Calculations on the (11-20) surface of In3Al2P3Sb2 (R3m) (8.4 Å film) with HSEsol yield a calculated E_gap of 1.56 eV.

Calculations on a neutral Ru-on-Ti antisite (site 3 of 4) in Ti4TaRu3Cu2 (Cm) (30-atom cell, from the pure elements) with MACE-MPA-0 (machine-learned potential) yield a formation energy E_f of 1.17 eV.

Calculations on Sc2Rh6B (Fm-3m) with PBEsol yield a mean density of states in a window of roughly ±0.4 eV centred on EF of 0.715 states/eV per atom.

With PBEsol, we obtain for CaCuBi (P4/nmm) a mean density of states in a window of roughly ±0.2 eV centred on EF of 0.152 states/eV per atom, a Voigt–Reuss–Hill shear modulus of 23.95 GPa, an E_Hill of 61.93 GPa, a stiffness matrix element C11 of 91.15 GPa, a stiffness matrix element C12 of 20.71 GPa and a stiffness matrix element C13 of 36.04 GPa.

Calculations on rhodium replacing aluminum (Rh_Al) in Ti2AlN (P63/mmc) (25% Rh) with N12 yield a mean density of states in a window of roughly ±0.4 eV centred on EF of 0.543 states/eV per atom.

With r2SCAN, we obtain for the (100) facet of BaLaS2F (P4/nmm) (8.3 Å film) an E_surf of 0.71 J/m2.

Calculations on the (110) facet of Nb2CrRu (P4/mmm) (4.4 Å film) with WC yield a calculated E_gap of 0.00 eV.

With HSE06, we obtain for carbon replacing boron (C_B) in MoAlB4 (Immm) (1 in 16) a substitution energy E_sub of 1.73 eV.

With HSE06, we obtain for the (100) facet of CaTaNO2 (I4/mcm) (10.9 Å film) an E_surf of 1.19 J/m2.

Calculations on a thin film exposing the (001) face of NiCuTe (about 12 Å thick (on the ordered crystal's own axes), with Fe for the outermost Cu) with HSE06 yield a calculated E_gap of 0.00 eV.

Calculations on palladium replacing molybdenum (Pd_Mo) in ZrMo2O8 (P-3m1) (25% Pd) with HSE06+D3 (remark: doubtful: two programs disagree under rVV10) yield an a-axis length of 5.817 Å, a cell length c of 6.260 Å and a ΔV/V (per-atom volumes) of 1.278 %.

Calculations on a neutral Ca-on-Si antisite (site 2 of 3) in Ca2RuPt3Si4 (P-4m2) (40-atom cell, from the pure elements) with PBEsol yield a formation energy E_f of 0.91 eV.

Calculations on Hf2InN (R3m) with r2SCAN yield an atomic volume of 16.8 Å^3/atom.

With HSE06, we obtain for silver replacing yttrium (Ag_Y) in YB4 (P4/mbm) (1 in 8) a substitution energy E_sub of 4.98 eV.

With HSEsol, we obtain for Pt2Ni2Cu2Al9 (P-3m1) a mean density of states in a window of roughly ±0.4 eV centred on EF of 0.172 states/eV per atom.

Calculations on Sb substituting for Se (site 1 of 8) in a sheet of Hf3Ti2Se8Te2 (1 in 16) with HSE06 (remark: doubtful: it includes the strain energy of another functional's geometry) yield a substitution energy E_sub of 2.23 eV.

With r2SCAN, we obtain for the (110) facet of RhSn4 (Ccce) (5.5 Å film) a calculated E_gap of 0.00 eV.

Calculations on the (110) surface of TiPtAu (P4/nmm) (9.5 Å film) with TM (remark: doubtful) yield a mean density of states in a window of roughly ±0.2 eV centred on EF of 0.610 states/eV per atom.

With HSE06, we obtain for FeIr3 (Pm-3m) a mean density of states in a window of roughly ±0.4 eV centred on EF of 0.627 states/eV per atom, a spin polarization P close to the Fermi level of 1.74 % and a largest atomic spin magnetic moment of 3.638 Bohr magnetons.

Calculations on WSi3C4 (Cm) with r2SCAN yield a mean density of states in a window of roughly ±0.2 eV centred on EF of 0.269 states/eV per atom.

With SevenNet-l3i5 (machine-learned potential), we obtain for Ta6RhSb (P-4m2) an enthalpy of formation of -0.18 eV atom⁻¹.

Calculations on the (100) facet of LaRuNAs (P4/nmm) (6.1 Å film) with PBEsol yield an E_surf of 1.52 J/m2.

With r2SCAN-L, we obtain for a neutral Ba vacancy (site 1 of 2) in Ba3Nb2TiO9 (P-3m1) (30-atom cell) a mean density of states in a window of roughly ±0.4 eV centred on EF of 0.189 states/eV per atom.

Calculations on ordered ZnAs1.25P0.75 (P1) with PET-OMat-S+D3(BJ) (machine-learned potential) yield an enthalpy of formation of -0.08 eV atom⁻¹.